Calculated properties

1. CoAl2 in P-3m1: EAM (force field) (remark: doubtful: it relaxed to a cell whose proportions differ from the given one's by over 8%) C44 41.30 GPa, Hill-averaged Poisson ratio 0.298, longitudinal sound speed in the polycrystalline material 5.957 km/s, transverse acoustic velocity vT in polycrystalline form 3.196 km/s, Debye temperature (elastic) 434.5 K
2. CdLi₃ in Fm-3m, no. 225: PBEsol C44 21.03 GPa, Hill-averaged Poisson ratio 0.331
3. NbW₂ in I4/mmm, no. 139: PET-OMAD-S (machine-learned potential) C44 89.86 GPa, Hill-averaged Poisson ratio 0.333, longitudinal sound speed in the polycrystalline material 4.813 km/s, transverse acoustic velocity vT in polycrystalline form 2.409 km/s, Debye temperature (elastic) 317.4 K
4. Au: LDA C44 47.40 GPa, Hill-averaged Poisson ratio 0.428, longitudinal sound speed in the polycrystalline material 3.315 km/s, transverse acoustic velocity vT in polycrystalline form 1.174 km/s, Debye temperature (elastic) 155.1 K [measured: C44 = 41.5 GPa (single crystal), Poisson's ratio = 0.42 (hard drawn), longitudinal speed of sound = 3100 m/s, or 3.1 km/s, transverse speed of sound = 1200 m/s (293 K, hard drawn), Debye temperature = 164 K (calorimetric, from T-cubed law below 20 K)]
5. Cd₂MgO₃ in P3m1, no. 156: CHGNet 0.3.0 (machine-learned potential) C44 9.95 GPa, Hill-averaged Poisson ratio 0.426, longitudinal sound speed in the polycrystalline material 4.473 km/s, transverse acoustic velocity vT in polycrystalline form 1.610 km/s, Debye temperature (elastic) 218.3 K
6. ordered Ta₀.₃₇₅Nb₀.₆₂₅N in P3m1, no. 156: MACE-MPA-0 (machine-learned potential) C44 127.2 GPa, Hill-averaged Poisson ratio 0.313, longitudinal sound speed in the polycrystalline material 7.729 km/s, transverse acoustic velocity vT in polycrystalline form 4.035 km/s, Debye temperature (elastic) 606.0 K
7. Al3Nb3N8 in R-3m: PET-OMAD-S (machine-learned potential) C44 60.98 GPa
8. Cs2SnBr4Cl2 in I4/mmm: MACE-MPA-0 (machine-learned potential) C44 5.90 GPa, Hill-averaged Poisson ratio 0.228, longitudinal sound speed in the polycrystalline material 2.120 km/s, transverse acoustic velocity vT in polycrystalline form 1.259 km/s, Debye temperature (elastic) 123.3 K